Task: estimate the optB88-vdW//rev-vdW-DF2 result for C2H4 adsorbed on Si-terminated hexagonal MoSi2(10-11) (remark: the same calculation in rev-vdW-DF2 missed its lab check).
Answer: adsorption energy (negative if bound) -1.39 eV and formation energy (against CH4(g) and H2(g)) 0.93 eV

Q: What does PBE0-D3(BJ)//ωB97X-D3(BJ) give for the electron-induced heterolytic cleavage SiHClI$_2$ → SiClI$_2$⁺ + H⁻ in the gas phase (remark: not checked against measurements)?
A: The thermochemical threshold energy at 0 K is 10.32 eV.

Q: What does PBE0-D3(BJ)/SMD//B3LYP-D4 with no outer waters give for the aqueous conversion of [Zn(C2H4O7P2)(H2O)3]²⁻ (distorted trigonal bipyramidal, singlet, ligand bound by 2 phosphoryl O, protonated at alcohol O) to [Zn(C2H5O7P2)(OH)(H2O)2]²⁻ (tetrahedral, singlet, ligand bound by 1 phosphoryl O, protonated at alcohol O and phosphoryl O) (balanced by liquid water; ligand, in any protonation state: 1-hydroxyethane-1,1-diphosphonate) (remark: not checked against measurements)?
A: The standard Gibbs energy change at 25 °C is 3.3 kJ/mol.

Q: What does r2SCAN+rVV10 give for tetragonal (P42/nmc) HfO2 with Eu on 12.5% of the cation sites and compensating vacancies on 3.12% of the O sites (stress-free, one quasi-random Hf28Eu4O62 cell) (remark: the tetragonal cell is distorted, and is tetragonal only on average)?
A: The density is 10.145 g/cm³ and the effective polar phonon frequency is 243 cm-1.

Q: What does r2SCAN-D4//ωB97X-D3(BJ) give for the gas-phase dissociative electron attachment e⁻ + Ga(CH2tBu)Cl2 → Ga(CH2tBu)Cl + Cl⁻ (remark: not checked against measurements)?
A: The thermochemical threshold energy at 0 K is 0.74 eV.

Task: estimate the r2SCAN+rVV10 on rev-vdW-DF2 geometries result for an ordered monolayer of the carboxylic acid C11H5F17O2 (R-COOH → RCOO* + ½ H2, R = 1H,1H,2H,2H-perfluorodecyl) on clean TiN(100) surface (remark: not checked against measurements; a small difference, which magnifies errors).
Answer: reaction energy per added molecule (on going from 2.80 to 3.20 per nm², negative if favourable) -3.7 eV and reaction energy per added molecule (on going from 3.20 to 3.74 per nm², negative if favourable) -3.6 eV

Task: estimate the CCSD(T)//ωB97X-D3(BJ) result for the reaction IrHF$_3$(g) + e⁻ → IrF$_3$⁺(g) + H(g) + 2e⁻ (remark: not checked against measurements; includes a large, rough spin-orbit shift; a ground state's spin is unsure).
Answer: thermochemical threshold energy at 0 K 13.32 eV

Q: What does r2SCAN+rVV10 give for NF$_3$(ads) on bare β-phase Ga$_2$O$_3$(010) (molecular adsorption, coverage 0.73 nm⁻²) (remark: not checked against measurements; the surface is metastable, as it has a lower form; at best metastable, as a reacted form is lower in r2SCAN+rVV10)?
A: The adsorption energy (negative if bound) is -0.53 eV.